Calculated properties

At the r²SCAN level, VRuBe2 [I4/mmm] (without spin polarization) shows a density of 6.62 g/cc, a cohesive energy of 4.79 eV/atom and an electronic DOS g(EF) of 0.46 per eV per atom.
At the r²SCAN level, Eu2Ir2Sn [Cmmm] shows a total magnetic moment per atom of 0.00 μ_B/atom.
At the HSE06 level, RbLuSn [P4/nmm] shows a computed bandgap of 1.15 eV.
At the PBE level, Hf3Ga11 [P4/mmm] shows a volume per atom of 17.8 Å3/atom.
At the r²SCAN+rVV10 level, SrAcS2F [P4/nmm] shows a total magnetic moment per atom of 0.00 μ_B/atom.
According to PBE, Li8MgGe [P-4m2] has a ΔEf of -0.15 eV/atom.
At the HSE06 level, K4CdP2 [R-3m] shows a computed bandgap of 1.44 eV.
According to r²SCAN+rVV10, TlSbTeSe [Pm] has a volume per atom of 31.4 Å3/atom.